First-principles data

## bare TiN(100) slab, reaction 2 SiC4H11O3* → SiC4H12O3* + C4H9 + SiHO3* at a full inhibitor layer of butyltrihydroxysilane (bound by Si(nBu)(OH)3 → SiC4H11O3* + ½ H2; 5.6 per nm²), simulation cell cross-section 1.78 nm²
r2SCAN+rVV10 results
remark: other bonds change too
Si–C separation at the saddle point for the bond that breaks: 2.62 Å
TS imaginary frequency (lower bound): 342 cm⁻¹
zero-point energy correction to the activation energy: -0.10 eV

## bare W(110), reaction C8H20NSi* → CH2* + C7H18NSi* at a full inhibitor layer of (tert-butyl)(dimethylamino)dimethylsilane (bound by SiMe2(tBu)(NMe2) → SiC8H20N* + ½ H2; 2.0 per nm²), 1.48 nm² cell
r2SCAN+rVV10 results
Si–C separation at the saddle point for the bond that breaks: 2.17 Å
TS imaginary frequency (lower bound): 139 cm⁻¹
zero-point energy correction to the activation energy: -0.07 eV